First-principles data

Y8PSe4S3 (space group R-3m), V_Y^0 (next to 3 S and 3 Se), 32-site supercell by HSE12s → density of states within about 0.4 eV of the Fermi energy 0.309 states/eV per atom
Ta3NbPt8 (space group Immm) by PET-OMat-S (machine-learned potential) → VRH shear modulus G 71.28 GPa, isotropic Young's modulus in the Voigt–Reuss–Hill (VRH) scheme 194.3 GPa, largest normal-mode wavenumber at the simulation cell's Brillouin-zone center 191.4 cm^-1, isotropic Poisson ratio (VRH) 0.363, polycrystalline longitudinal elastic wave velocity vl 4.233 km/s, transverse elastic wave velocity in the polycrystal 1.965 km/s